{"compound": "cubic Zr6PdZn", "space_group": "No. 200", "method": "DFT-r2SCAN", "volume [Å³/atom]": 20.6}
{"compound": "tetragonal Ag2CdGeTe4", "space_group": "No. 82", "method": "r2SCAN+rVV10", "lattice thermal conductivity along a at 300 K by the Boltzmann equation in r2SCAN [W/(m K)]": 0.84, "lattice thermal conductivity along b at 300 K by the Boltzmann equation in r2SCAN [W/(m K)]": 0.84, "lattice thermal conductivity along c at 300 K by the Boltzmann equation in r2SCAN [W/(m K)]": 0.78, "free path beyond which half of the heat is carried at 300 K by the Boltzmann equation in r2SCAN [nm]": 30.7, "mean lattice thermal conductivity with one isotope of each element at 300 K by the Boltzmann equation in r2SCAN [W/(m K)]": 0.83, "share of the heat-carrying phonons' scattering that is by four-phonon collisions at 300 K by the Boltzmann equation in r2SCAN [%]": 30.0}
{"compound": "tetragonal YSi3", "space_group": "No. 139", "method": "DFT-r2SCAN", "resistivity at 300 K of a square wire 8 nm wide in r2SCAN, with any correction for spin-orbit coupling [μΩ cm]": 47.0, "Drude lifetime of the electrons at 300 K in r2SCAN, with any correction for spin-orbit coupling [fs]": 7.0, "phonon-limited resistivity at 77 K by Ziman's formula in r2SCAN, with any correction for spin-orbit coupling [μΩ cm]": 5.21, "plasma energy in r2SCAN, with any correction for spin-orbit coupling [eV]": 4.21, "rise of the phonon-limited resistivity with temperature at 300 K in r2SCAN, with any correction for spin-orbit coupling [% per K]": 0.379, "ratio of the highest to the lowest resistivity by direction in r2SCAN, with any correction for spin-orbit coupling": 1.47}
{"compound": "orthorhombic Ti2PtN", "space_group": "No. 63", "method": "DFT-r2SCAN", "volume [Å³/atom]": 12.6}
{"compound": "trigonal BaMg5Bi4", "space_group": "No. 164", "system": "(10-12) surface", "method": "r2SCAN+rVV10", "surface energy [J/m2]": 0.45}
{"compound": "orthorhombic LiCN", "space_group": "No. 62", "method": "DFT-r2SCAN", "formation energy [eV/atom]": -0.33, "measured": "formation enthalpy -121 kJ/mol"}
{"compound": "orthorhombic Ta2BC", "space_group": "No. 63", "method": "Eliashberg theory (on r2SCAN's linear response, with PBEsol's spin-orbit correction)", "coherence length without defects in r2SCAN, with any correction for spin-orbit coupling [nm]": 86, "product of λ and the phonons' mean square energy in r2SCAN, with any correction for spin-orbit coupling [meV²]": 990, "logarithmic mean energy of the phonons that couple in r2SCAN, with any correction for spin-orbit coupling [meV]": 20.8}
{"compound": "orthorhombic Ba4Ga3Si", "space_group": "No. 25", "method": "DFT-r2SCAN", "shear modulus [GPa]": 15, "Young's modulus [GPa]": 38}
{"compound": "B20 RuGe", "space_group": "No. 198", "method": "a calculation of effective masses (r2SCAN on HSE06's structure, without spin-orbit coupling)", "distance from the electrons' edge to the other spin's [eV]": 0.00, "electrons' distance to the next band at their edge [eV]": 0.50, "holes' least distance to the next band, among the states near their edge [eV]": 0.15, "hole mass in the lightest direction [mₑ]": 2.01, "hole mass in the heaviest direction [mₑ]": 2.01, "distance from the holes' edge to the other spin's [eV]": 0.00}
{"compound": "Li2PdGa", "space_group": "F-43m", "method": "DFT-r2SCAN", "density [g/cm³]": 5.71, "energy above competing phases [meV/atom]": -22, "cohesive energy [eV/atom]": 3.06, "states at Fermi level [per eV per atom]": 0.34}
{"compound": "monoclinic CuAlTeSe", "space_group": "No. 9", "method": "DD-RSH-CAM with spin-orbit coupling", "calculated excess of the least direct gap over the band gap by DD-RSH-CAM [eV]": 0.00}
{"compound": "monoclinic Ba2PrOsO6", "space_group": "No. 12", "system": "(31-1) surface", "method": "DFT-r2SCAN", "surface energy [J/m2]": 1.15}
{"compound": "tetragonal Ba2SeO5", "space_group": "No. 107", "method": "HSE06+D3", "calculated band gap [eV]": 4.03}
{"compound": "rhombohedral ZrFe3", "space_group": "No. 166", "method": "DFT-r2SCAN", "shear modulus [GPa]": 86, "Young's modulus [GPa]": 216}
{"compound": "rhombohedral GeSb2Te4", "space_group": "No. 160", "method": "r2SCAN+rVV10", "density [g/cm³]": 6.30, "energy above competing phases [meV/atom]": 15, "cohesive energy [eV/atom]": 2.91, "measured": "GeSb2Te4 (stable, layered, R-3m): density 6.467 g/cm³ (calculated from lattice parameters)"}
{"compound": "monoclinic Bi2AlSe4Br", "space_group": "No. 12", "method": "r2SCAN+rVV10", "density [g/cm³]": 6.68, "energy above competing phases [meV/atom]": 22, "cohesive energy [eV/atom]": 3.30}